Computed values

When an O atom (neighbours Zn at 1.91 Å (which has 4 O), In at 2.10 Å (5 O), Zn at 2.14 Å (5 O), In at 2.31 Å (5 O)) in non-crystalline InGaZnO4 formed by cooling at 270 kelvin per picosecond (pristine structure from quench run 7, 1 eV line broadening, absolute energy scale set by the measured peak of ZnO) is calculated with LAK with a full core hole on r2SCAN geometries (remark: such values missed their lab check; a learned potential made the glass), the O K-edge XANES onset energy at σ = 0.25 Mb is 531.21 eV, the center of mass of the O K-edge XAS spectrum between 528 and 548 eV is 538.42 eV, the 1st peak energy in O K-XANES (of 2 peaks) is 535.0 eV and the O K-edge photoabsorption peak location (no. 2 of 2) is 538.3 eV.
When an O atom (neighbours Ga at 1.92 Å (which has 4 O), In at 2.11 Å (5 O), In at 2.14 Å (6 O), Ga at 2.23 Å (6 O)) in amorphous In-Ga oxide (In:Ga = 1:2) (defect-free, quenched sample 2, 1 eV broadening, energy scale calibrated to ZnO's measured peak) is calculated with r2SCAN with half a core hole (remark: such values missed their lab check; a learned potential made the glass), the O K-edge XANES onset energy at σ = 0.25 Mb is 532.21 eV, the center of mass of the O K-edge XAS spectrum between 528 and 548 eV is 539.00 eV, the 1st peak energy in O K-XANES (of 3 peaks) is 533.9 eV, the O K-edge photoabsorption peak location (no. 2 of 3) is 538.4 eV and the oxygen K-edge NEXAFS peak position (3rd peak out of 3) is 544.7 eV.
When an O atom (neighbours Ga at 2.02 Å (which has 5 O), In at 2.09 Å (5 O), In at 2.12 Å (4 O), In at 2.35 Å (6 O)) in amorphous phase of In-Ga-Zn-O with 3:2:1 cation stoichiometry (pristine structure from quench run 5, 1 eV line broadening, absolute energy scale set by the measured peak of ZnO) is calculated with r2SCAN with a full core hole (remark: such values missed their lab check; a learned potential made the glass), the O K-edge XANES onset energy at σ = 0.25 Mb is 531.83 eV, the center of mass of the O K-edge XAS spectrum between 528 and 548 eV is 538.34 eV, the 1st peak energy in O K-XANES (of 4 peaks) is 533.3 eV, the O K-edge photoabsorption peak location (no. 2 of 4) is 536.1 eV, the oxygen K-edge NEXAFS peak position (3rd peak out of 4) is 537.7 eV and the energy position of peak 4 of 4 in the O K-edge X-ray absorption near-edge structure is 539.3 eV.
We ran r2SCAN with half a core hole on an O atom (neighbours Zn at 2.02 Å (which has 5 O), In at 2.17 Å (5 O), In at 2.18 Å (5 O), Zn at 2.29 Å (4 O); 2.66 Å from the defect) at an O vacancy (charge 0; the missing O was bonded to 2 In and 2 Zn; nearest metals In at 1.7 Å, In at 2.0 Å, Zn at 2.1 Å, Zn at 2.5 Å and In at 3.6 Å) in a-InZnO (In:Zn = 1:1) (smeared by 1 eV, energy axis anchored to the peak position measured for ZnO) (remark: such values missed their lab check; a learned potential made the glass) and found that its O K-edge XANES onset energy at σ = 0.25 Mb is 530.85 eV, its center of mass of the O K-edge XAS spectrum between 528 and 548 eV is 538.11 eV, its 1st peak energy in O K-XANES (of 3 peaks) is 532.4 eV, its O K-edge photoabsorption peak location (no. 2 of 3) is 537.4 eV and its oxygen K-edge NEXAFS peak position (3rd peak out of 3) is 540.6 eV.